formula; space group; case; method; result; experimental value
TlSe-type In₀.₅Ga₀.₅Se; -; -; HSE; theoretical least direct gap 0.17 eV; -
As2 Pb2 Sn1; R3̄m; -; r²SCAN, from the Fermi surface; mean plasma frequency in r2SCAN 3.86 eV; -
trifluoramine oxide; P2₁/c; (312̄) face; r²SCAN+rVV10; surface energy 0.11 J/m2; -
Ag1 Cu1 Te4 W1; I222; -; r²SCAN; theoretical band gap 0.71 eV; -
YbSe2; Pa-3; -; HSE; theoretical least direct gap 1.52 eV; -
F1 Na5 Nd4 O16 Si4; I4̄; -; r²SCAN; "shear modulus 43 GPa; Young's modulus 112 GPa"; -
Lu1 S2; P2₁/c; -; vdW-DF3-opt2; energy of formation -1.76 eV/atom; -
Ga5 Rh1; I4/mcm; -; phonons alone in r²SCAN, at 300 K; mean free path of electrons at 300 K in r2SCAN 3.1 nm; -
MgMo6O12; R-3; -; r²SCAN; net moment 0.00 μB/atom; -
Sr1 Te1 Tl4; Cmcm; -; GGA-PBEsol; energy of formation -0.48 eV/atom; -
rhodium vanadate; Cmm2; -; r²SCAN+U; volume 10.2 Å³/atom; -
magnesium heptaboride; Imma; -; r²SCAN+rVV10; "density 2.64 g/cm³; energy above competing phases -32 meV/atom; cohesive energy 5.90 eV/atom"; density 2.59 g/cm³ (MgAlB14 type, powder)